{"formula": "Sn2ZrS6", "sg": "P-31m", "case": "P-31m order with 33% unlike pairs", "xc": "r²SCAN+rVV10", "remark": "doubtful: it includes the strain energy of another functional's geometry", "relative energy taking the P-31m atomic ordering with 67% unlike-species pairs as zero [meV atom⁻¹]": -43.57}
{"formula": "Pt2PdSe6", "sg": "P-31c", "xc": "optB88-vdW", "remark": "doubtful: it includes the strain energy of another functional's geometry", "relative energy taking the P-31m atomic ordering with 67% unlike-species pairs as zero [meV atom⁻¹]": 2.254}
{"formula": "PbCa2Cl6", "sg": "P-31m", "case": "P-31m order with 33% unlike pairs", "xc": "PET-OMAD-S+D3(BJ) (machine-learned potential)", "relative energy taking the P-31m atomic ordering with 67% unlike-species pairs as zero [meV atom⁻¹]": 3.321}
{"formula": "Mn2GeBr6", "sg": "P-31c", "xc": "LDA", "remark": "doubtful: it includes the strain energy of another functional's geometry", "relative energy taking the P-31m atomic ordering with 67% unlike-species pairs as zero [meV atom⁻¹]": -0.061}
{"formula": "WLi2F6", "sg": "P-31c", "xc": "PBEsol", "relative energy taking the P-31m atomic ordering with 67% unlike-species pairs as zero [meV atom⁻¹]": 38.22}